{"compound": "WTcIr2", "space_group": "Cmcm", "method": "r2SCAN meta-GGA", "square root of the Fermi-surface average of v_F² [10⁵ m/s]": 5.56, "plasma frequency along the a axis [eV]": 4.51, "plasma energy along the b direction [eV]": 4.93, "ωp (E ∥ c) [eV]": 6.19}